First-principles data

| Crystal | Theory | D_calc [g/cm3] | Cohesive energy (E_coh) [eV atom⁻¹] | experiment |
|---|---|---|---|---|
| rock-salt CaS | r2SCAN | 2.59 | 4.98 | density = 2.58 g/cm³ (oldhamite, cubic), cohesive energy = 222 kcal/mol |